Calculated properties

PET-OMat-S (machine-learned potential) gives ZrTiVN3 [P312] an atomic volume of 10.5 Å3/atom.

DFT (r2SCAN) gives ordered Ac2Se1.5S0.5Te [Cm, no. 8] (+1% uniaxial strain parallel to [010]) an atomic volume of 35.6 Å3/atom.

hybrid DFT (HSE06) predicts that SnMgPb3Te5 [R3m, no. 160] has a ΔH_f of -0.52 eV/atom.

hybrid DFT (HSE06) gives In5Mg3Ni4 [P-43m, no. 215] an atomic volume of 19.2 Å3/atom.

DFT (PBEsol) predicts that Pt6InGe [P4/mmm] has a ΔH_f of -0.34 eV/atom.

As measured, unstrained Pt (Fm-3m) has a resistivity of 10.6 μΩ cm (wire). DFT (r2SCAN) gives face-centered cubic Pt (+2.25% equibiaxial strain in (111)) an electron-phonon resistivity at 300 K of 11.4 μΩ-cm.

Measurements on Al2Te3 (phase not stated) find a formation enthalpy of -78 kcal/mol, or -0.676 eV/atom (298 K, combustion microbomb calorimetry). r2SCAN+D3(BJ)-ATM+SOC gives Al2Te3 [I4_1md, no. 109] (remark: doubtful: it includes the strain energy of another functional's geometry) a ΔH_f of -0.50 eV/atom.

hybrid DFT (HSE06) predicts that Ni2SiO4 [Fd-3m, no. 227] (-0.8% equibiaxial strain in (110)) has a frequency of the lowest Γ-point optical mode (negative values denote imaginary frequencies) of 166.5 cm^-1.

AM05 predicts that Ga2La3 [I4/mmm, no. 139] has an atomic volume of 26.9 Å3/atom.

DFT (r2SCAN) gives PtCo3Mo2 [P-6m2, no. 187] a frequency of the lowest Γ-point optical mode (negative values denote imaginary frequencies) of 58.71 cm^-1.

DFT (LDA) predicts that SnTe [Pnma, no. 62] has a frequency of the lowest Γ-point optical mode (negative values denote imaginary frequencies) of 18.30 cm^-1.

DFT (PBEsol) predicts that PtIrNi2Al4 [Pmm2] has an atomic volume of 12.8 Å3/atom.